K1 Li1 Mn1 O2 (C2/m), neutral Li vacancy, 30-atom cell by RPBE => net spin moment of the cell 29 μB, largest spin moment on one atom 4.195 μB
Bi1 F6 Na1 (Fm-3m), neutral Na vacancy, 32-atom cell by GGA-PBEsol (remark: doubtful) => net spin moment of the cell 0.997 μB